Calculated properties

formula  space group  system  lab value  method  remark  result
VMnIrNi  Pmmm  neutral Mn-on-Ir antisite, 32-atom cell  -  DFT (PBEsol)  doubtful  N(E) within ~0.4 eV of EF 0.863 states/eV per atom; spin polarization ratio near the Fermi energy -5.54 %; total spin magnetic moment of the cell 11.5 Bohr magnetons; largest atomic spin magnetic moment 2.037 Bohr magnetons
tetragonal MgSeO4  I-4  (100) surface plane, 13.5-Å-thick slab  -  DFT-LDA  -  ionization energy 8.75 eV
triclinic Sn2Si5Ge7  P1  P_Ge center (site 2 of 7), 1 out of 14  -  HSE06 hybrid DFT  -  calculated maximum bandgap in the neighbourhood of the Fermi energy 0.837 eV; calculated E_gap (HOMO-LUMO) 0.000 eV
monoclinic HfCu2Tl2S4  C2/m  (010) surface plane, 5.6-Å-thick slab  -  DFT (PBEsol)  -  E_surf 0.58 J m⁻²
graphite (C)  P6_3/mmc  Cl_C center (site 1 of 2), 1 out of 48  -  r²SCAN+rVV10  -  calculated E_gap (HOMO-LUMO) 0.000 eV
CoPt4  I4/m  (110) surface, 8.6 Å film  -  PBEsol+DMFT  -  calculated Eg 0.00 eV
monoclinic Sn4Pb4Te5Se3  Cm  -  -  GW (G0W0@r²SCAN)  doubtful: the k-points may have missed a band edge, or a crossing of bands  calculated Eg 0.74 eV
chalcopyrite SnZnSb2  -  -  band gap = 0.4 eV (chalcopyrite)  HSE06 hybrid DFT  doubtful: the result may owe much to the strain of another method's geometry  calculated maximum bandgap in the neighbourhood of the Fermi energy 0.383 eV; calculated E_gap (HOMO-LUMO) 0.383 eV
MnRu3  Pmmn  -  -  r2SCAN meta-GGA  -  enthalpy of formation 0.13 eV atom⁻¹
tetragonal YLaSbO2  I4mm  B_i× center, 25-atom cell, chemical potentials of the pure elements  -  HSE06 hybrid DFT  doubtful: it includes the strain energy of another functional's geometry  formation enthalpy 1.28 eV
tetragonal SnAg4La5  P4/mmm  -  -  vdW-DF3-opt1  doubtful: it includes the strain energy of another functional's geometry  enthalpy of formation -0.36 eV atom⁻¹
orthorhombic ZnAg2Ca3  Cmmm  (100) surface plane, 12.8-Å-thick slab  -  rev-vdW-DF2  -  N(E) within ~0.2 eV of EF 0.826 states/eV per atom
trigonal Al4Ga2As3Sb3  P3m1  Ga_As× center (next to 1 Al and 3 Ga), 48-atom cell, chemical potentials of the pure elements  -  DFT-LDA  doubtful: it includes the strain energy of another functional's geometry  formation enthalpy 2.02 eV
trigonal InSiCN  P3m1  -  -  MACE-MPA-0+D3(BJ) (machine-learned potential)  -  volume per atom 12.5 A^3/atom
trigonal Ga2Ti4CN  P-3m1  Pb_Ti center (next to 3 C), 1 out of 16  -  AM05  -  N(E) within ~0.4 eV of EF 0.431 states/eV per atom
orthorhombic AgMo3  Cmmm  (010) surface plane, 8.7-Å-thick slab  -  r²SCAN+rVV10  -  N(E) within ~0.2 eV of EF 0.784 states/eV per atom
monoclinic BiCuTlCl6  C2  (100) surface plane, 10.4-Å-thick slab  -  r2SCAN meta-GGA  -  E_surf 0.17 J m⁻²
orthorhombic In4PdLa  Cmcm  (110) surface plane, 8.8-Å-thick slab  -  r2SCAN meta-GGA  -  E_surf 0.95 J m⁻²
NbIr8  I4/mmm  (110) surface, 17.4 Å film  -  DFT-LDA  -  N(E) within ~0.2 eV of EF 1.026 states/eV per atom
monoclinic V2Cu2MgO8  C2/m  P_O center (next to 2 Cu and 1 V), 1 out of 16  -  DFT (PBEsol)  not the ground state  N(E) within ~0.4 eV of EF 0.197 states/eV per atom; spin polarization ratio near the Fermi energy -37.89 %; total spin magnetic moment of the cell 1 Bohr magnetons; largest atomic spin magnetic moment 0.329 Bohr magnetons
monoclinic In2Mg  C2/c  -  -  DFT (PBEsol)  -  N(E) within ~0.4 eV of EF 0.397 states/eV per atom; G_Hill 15.37 GPa; Young's modulus E in the Hill approximation 41.42 GPa; ν (Hill average) 0.347; longitudinal sound velocity vl (polycrystalline) 3.315 km s⁻¹; vt (polycrystal) 1.603 km s⁻¹
Sr2WAgO6  C2/m  Ca substituting for Sr, 1 in 6  -  r²SCAN+D3(BJ)-ATM  -  N(E) within ~0.4 eV of EF 0.222 states/eV per atom
monoclinic ICl  Cm  I_Cl× center (1-fold site), 32-atom supercell  -  EV93  -  calculated maximum bandgap in the neighbourhood of the Fermi energy 1.707 eV; calculated E_gap (HOMO-LUMO) 1.707 eV
tetragonal spinel V2ZnO4  -  Cu_Zn center, 1 out of 4  -  r2SCAN meta-GGA  not the ground state  substitutional energy 1.49 eV
cubic Cr2CuO4  -  Cu_Cr× center, 28-atom supercell  -  DFT (PBEsol)  doubtful  N(E) within ~0.4 eV of EF 0.572 states/eV per atom; spin polarization ratio near the Fermi energy 93.57 %; total spin magnetic moment of the cell 15 Bohr magnetons; largest atomic spin magnetic moment 2.273 Bohr magnetons
rhombohedral Ga4Pd3Pt  R3  Al_Ga center (next to 6 Ga, 6 Pd and 1 Pt), 1 out of 16  -  r2SCAN meta-GGA  -  a 6.953 Å; lattice constant c 8.456 Å; doped-site bond distance d_avg, averaged over the 13 nearest neighbours 2.805 Å; atomic volume change ΔΩ/Ω0 -0.164 %
dittmarite-type KH2MnPO5  -  -  -  PBEsol+U  not the ground state  magnetization M 0.50 Bohr magnetons per atom
tetragonal Cd4ZnSe4S  I-4  -  -  DFT (PBEsol)  -  volume per atom 26.3 A^3/atom
Y3TaO7  Cmcm  Sr substituting for Y (8-fold site), 1 in 12  -  DFT (PBEsol)  doubtful: the cell's symmetry or starting geometry may have kept it from a lower structure  substitutional energy 3.67 eV
orthorhombic Sr4O2TeSe  Amm2  -  -  DFT (PBEsol)  -  electron effective mass m* 0.29 m₀
hexagonal Au3Ni2Ti3  P-62m  Ta_Ti center, 1 out of 9  -  r2SCAN meta-GGA  -  substitutional energy 0.91 eV
hexagonal Al3CrLa2  P6_3/mmc  Mo_Cr center, 1 out of 6  -  r²SCAN+rVV10  -  substitutional energy 0.23 eV